DD-r²SCAN run on monoclinic hafnium oxide in P21/c, no. 14, vacancy–carbon defect pair (VO–CO), first O site 4-coordinate by Hf, mean 2.20 Å, second O site 3-coordinate by Hf, mean 2.08 Å, spin-only moments 0 μB (charge +2) and 1 μB (charge +1), charge +2 in a higher-lying local minimum (remark: one charge is never the lowest (negative U); a lower electronic state was found; such values missed their lab check) finished: photon energy of vertical emission on electron capture at charge +2, if radiative = 0.97 eV, vertical photoionisation energy for electron release from charge state +1 = 5.93 eV
RPBE ΔSCF on r²SCAN+rVV10 geometries run on bare cubic TaN(100), distorted, surface Ta atom (bonded to 5 N, and to C of the adsorbate; 0.5 Å below the adsorbate-free surface's top heavy atom; one of 4 alike) beside intact adsorbed MgCp2, coverage 0.65 per nm² (remark: its lab check passed, but had no case like this; the thin slab distorts; the surface is metastable, as it has a lower form; partly dissociated, with a bond stretched by over 18%; the slab is probably too thin, so it may be 0.4 eV off) finished: XPS chemical shift of Ta 4f7/2 from the substrate component = -0.33 eV
hybrid DFT (HSE06) run on rutile germanium dioxide in P42/mnm, no. 136, copper substituting for germanium (CuGe), charge -2, spin 1/2, about C2h symmetry, nucleus: Cu with 6 O at 1.95 to 2.05 Å, part of the defect and with the most spin (remark: transition-metal guests' couplings missed their lab check; much of the isotropic part may be the PAW potential's error; the orbital term is left out, and may be large) finished: Fermi contact contribution to the ⁶³Cu hyperfine coupling = -243 MHz
DFT (r2SCAN) run on Al3Hf in I4/mmm, free-standing 2.88 nm thick (001) film, D022 structure, 13 atomic layers, both faces Al-terminated, 300 K, current along [010], by projection on atomic spheres finished: ballistic conductance projected onto layer 1 from the top (Al), normalised to the total = 4.8 %, relative contribution of atomic layer 2 from the top (aluminum and hafnium) to the ballistic conductance = 13.1 %, ballistic conductance projected onto layer 3 from the top (Al), normalised to the total = 2.2 %, relative contribution of atomic layer 4 from the top (aluminum and hafnium) to the ballistic conductance = 13.1 %, ballistic conductance projected onto layer 5 from the top (Al), normalised to the total = 2.5 %, relative contribution of atomic layer 6 from the top (aluminum and hafnium) to the ballistic conductance = 13.1 %
rev-vdW-DF2//r²SCAN+rVV10 run on hydroxylated monoclinic ZrO2(001), with 7.5 bridging OH per nm², after replacing 5.6 OH per nm² by Cl, reaction OH(surface) + HCl(g) → Cl(surface) + H2O(g), cell area 1.07 nm² (remark: not checked against measurements) finished: cumulative average reaction energy up to this coverage, starting from zero = 0.05 eV, average ΔE of reaction over the coverage range from 3.7 per nm² to the present coverage = 0.16 eV
ωB97X-D3(BJ) run on gaseous Sn(CH3)2Cl2 finished: net dipole moment = 3.88 D
DFT (r2SCAN) run on amorphous indium-zinc oxide (5:1 In:Zn), O atom (bonded to 4 In; 2.86 Å from the defect) at an O vacancy holding two H (charge +2; as one H on metal and a hydroxyl; the missing O was bonded to 2 In and 1 Zn; nearest metals Zn at 1.9 Å, In at 2.3 Å, In at 2.5 Å, Zn at 2.7 Å and In at 3.4 Å) (remark: such values missed their lab check; a learned potential made the glass) finished: ¹⁷O quadrupole coupling constant (C_Q) = 3.84 MHz, EFG tensor asymmetry = 0.70
ωB97M-V/SMD//B3LYP-D4 run on F⁻ attack on a Sc(OH)F(H2O)-NHSc(OH)2(H2O) cluster representing ScN with Sc–N bond rupture in aqueous medium, microsolvated by 3 extra waters, 1 mol/L etchant, metal binds the entering ligand first (remark: this method missed its lab check; the metal has fewer neighbors than in many solids, so may react far more easily than its film; the metal may hold too few waters; ωB97M-V's barriers on metals are below measured ones; forms with a further bridge, which can be much lower, were left out) finished: gas-phase electronic contribution to ΔG‡ at 25 °C = 90.3 kJ mol⁻¹, continuum solvation term of the activation Gibbs energy ΔG‡ at 25 °C = -34.5 kJ mol⁻¹, ZPE contribution to ΔG‡ at 25 °C = -7.5 kJ mol⁻¹, thermal contribution to the activation enthalpy (excluding zero-point energy) at 25 °C = 1.2 kJ mol⁻¹, −TΔS contribution to ΔG‡ at 25 °C = -2.9 kJ mol⁻¹
ωB97M-V//ωB97X-D3(BJ) run on gas-phase dissociation As(NEt2)2(OH)⁻ → As(NEt2)(OH) + NEt2⁻ (remark: not checked against measurements; the ion is at best metastable) finished: E_diss at 0 K = 1.26 eV
r²SCAN ΔSCF on r²SCAN+rVV10 geometries run on clean Cu2O(111) slab, surface Cu atom (bonded to H and O, and to Si of the adsorbate; 0.7 Å below the adsorbate-free surface's top heavy atom) beside reacted trisilylamine (split into H8NSi3 (on Cu and O) and H (on Cu)), surface coverage 0.81 nm⁻² (remark: its lab check passed, but had no case like this; another termination may be more stable; the surface is metastable, as it has a lower form; other products may be lower; less sure for a transition metal in a compound) finished: XPS chemical shift of Cu 2p3/2 from the substrate component = 0.62 eV, initial-state component of the Cu 2p3/2 binding energy shift with respect to the substrate line = 0.17 eV, final-state relaxation term in BE(Cu 2p3/2) − BE(substrate Cu 2p3/2) = 0.45 eV
r²SCAN+rVV10 run on planar-constrained hexagonal h-AlN with 25% of the cations replaced by Be and 25% by Hf, fully relaxed Al24Be12Hf12N48 supercell, one special quasi-random structure finished: average AIM (Bader) charge of Al = 2.51 e, average AIM (Bader) charge of Be = 1.74 e, average AIM (Bader) charge of Hf = 2.34 e, average AIM (Bader) charge of N = -2.28 e
r²SCAN with half a core hole run on amorphous gallium-zinc oxide (1:5 Ga:Zn), O atom (of a hydroxyl; neighbours Ga at 1.89 Å (which has 4 O), Zn at 1.96 Å (4 O); H at 0.988 Å; 0.99 Å from the defect) at interstitial H (charge +1; as a hydroxyl; nearest metals Ga at 2.3 Å, Zn at 2.6 Å, Ga at 2.7 Å, Zn at 2.9 Å and Zn at 3.1 Å), broadened by 1 eV, energy scale aligned to the experimental peak of ZnO (remark: such values missed their lab check; a learned potential made the glass) finished: O K-edge absorption onset at a cross section of 0.25 Mb = 533.99 eV, centre of gravity of the oxygen K-edge X-ray absorption spectrum over 528–548 eV = 540.29 eV, O K-edge XANES peak energy (peak 1 of 2) = 539.4 eV, energy of the 2nd of 2 maxima in the oxygen K-edge X-ray absorption spectrum = 546.7 eV